Simulation summary

Within r2SCAN+rVV10, an N atom (bonded to 2 C and Sn; one of 2 alike) of intact adsorbed Sn(NMe2)4 on surface-hydroxylated m-ZrO2(-111) (4.5 OH_br/nm²) (adsorbate coverage of 0.75 per nm²) (remark: a bond of the surface opens) is found to have a shortest N-C bond distance of 1.44 angstrom, a length of the longest nitrogen–carbon bond of 1.45 angstrom, an internuclear distance of the nitrogen-tin bond of 2.10 angstrom and a Δz above the uppermost heavy atom of the adsorbate-free surface of 3.3 angstrom.
An N atom (bonded to 2 C and Mo, and to Ru of the surface; one of 2 alike) of intact adsorbed Mo(NtBu)2(NMe2)2 on Ru(0001) with a quarter monolayer of atomic oxygen adsorbed at hcp hollows in a (2×2) arrangement (adsorbate coverage of 0.57 per nm²) was studied in r2SCAN+rVV10, where its shortest N-C bond distance equals 1.47 angstrom, its length of the longest nitrogen–carbon bond equals 1.48 angstrom, its internuclear distance of the nitrogen-molybdenum bond equals 2.27 angstrom, its N–Ru(surf) bond length equals 2.23 angstrom and its Δz above the uppermost heavy atom of the adsorbate-free surface equals 1.1 angstrom.